Computed values

Within r²SCAN with HSE06's shift, amorphous hafnium zirconium aluminum yttrium oxide (Hf₀.₃₅Zr₀.₂₉Al₀.₂Y₀.₁₆O₁.₈₂) (remark: a learned potential made the glass) is found to have a theoretical optical band gap Eg from the Tauc plot of 5.47 eV and a refractive index n at λ = 633 nm of 2.014.

Within r²SCAN+rVV10, amorphous Ge29Sb11S60 (remark: a learned potential made the glass) is found to have a mass density ρm of 3.295 g/cc, a Young modulus of 21.8 GPa, a mean number of nearest neighbours of 2.66, a mean bond distance of 2.318 Å and a formation energy of -0.239 eV per atom.

Within r²SCAN+rVV10, amorphous niobium hafnium oxide (Nb₀.₅₄Hf₀.₄₆O₂.₂₇) (remark: a learned potential made the glass) is found to have a mass density ρm of 6.351 g/cc, a Young modulus of 104 GPa, a mean cationic coordination number ⟨CN⟩ of 6.04, a mean bond distance of 2.042 Å and a formation energy of -3.21 eV per atom.

Within r²SCAN, amorphous ITZO (In:Zn:Sn = 66:19:15) (remark: a learned potential made the glass) is found to have a static dielectric constant of 14.9.

amorphous As-Se-Ga (33 at.% Se and 27 at.% Ga, balance As) was studied in r²SCAN with HSE06's shift (remark: a learned potential made the glass), where its refractive index n at λ = 1550 nm equals 3.217.

Within r²SCAN+rVV10, amorphous zirconium tantalum oxide (Zr₀.₇₂Ta₀.₂₈O₂.₁₄) (remark: a learned potential made the glass) is found to have a mass density ρm of 6.276 g/cc, a Young modulus of 120 GPa, a mean cationic coordination number ⟨CN⟩ of 6.38, a mean bond distance of 2.096 Å and a formation energy of -3.46 eV per atom.

Within r²SCAN, amorphous Al61Si39 oxynitride with 16% N (remark: a learned potential made the glass) is found to have a static dielectric constant of 7.79.

Within r²SCAN with HSE06's shift, amorphous Si:H (5 at.% H, density 2.312 g/cm³) (remark: a learned potential made the glass; this method failed a lab check: refractive index) is found to have a refractive index n at λ = 633 nm of 4.351.